First-principles data

crystal	space group	system	functional	result
Ga4 Mn2 Sc1	I4/mmm, no. 139	-	r2SCAN	incompressibility 74 GPa
Cl1 F3 Si1	Cmc2$_{1}$, no. 36	at a pressure of 4 GPa	r2SCAN+rVV10	calculated band gap 7.18 eV
Al6 As7 B1	R3m, no. 160	-	PET-MAD-S 1.6 (machine-learned potential)	E$_{form}$ -0.44 eV/atom
SeOH2	Pca21	at 3 GPa	rev-vdW-DF2	average electron effective mass 0.35 mₑ
C2H6N4S2	P21/c	-	r2SCAN+D3(BJ)	E$_{form}$ -0.04 eV/atom
S1 Sc4	Cmce, no. 64	-	SevenNet-0 (machine-learned potential)	E$_{form}$ -0.76 eV/atom
Ca1 H5 Ti1	Imma, no. 74	-	PBEsol	magnetization M 0.11 μ_B/atom
Ni1 Rh1 Te1	F$\bar{4}$3m, no. 216	-	WC	E$_{form}$ -0.01 eV/atom